Calculated properties

| formula | symmetry | system | theory | atomic volume [Å³/atom] |
|---|---|---|---|---|
| AlHg3La | I4mm | biaxially strained by +0.5% in the (001) plane | DFT-r2SCAN | 24.2 |
| Ta2CaBa2O8 | R-3m | - | WC | 16.4 |
| Al2GaScN4 | P-42m | uniaxially strained by -1.5% along [001] | DFT-r2SCAN | 11.6 |
| HgSiSe | Pmn21 | - | DFT (LDA) | 21.1 |
| CdAs2 | I4122 | -2.25% uniaxial strain along [110] | DFT (LDA) | 23.6 |
| RhNiZn2 | I4/mmm | - | DFT-PBEsol | 12.4 |
| Ag2Au4Ca | I4/mmm | - | SG4 | 18.9 |
| PtLi2Sb | F-43m | - | SCAN | 15.2 |
| Cu2LiCsBr4 | I222 | - | DFT-PBEsol | 30.9 |
| VYB4 | P6/mmm | - | DFT (LDA) | 9.2 |
| Ga5As3Sb2 | Imm2 | - | DFT-PBEsol | 24.9 |
| Mo3WN4 | P-3m1 | - | DFT (LDA) | 9.7 |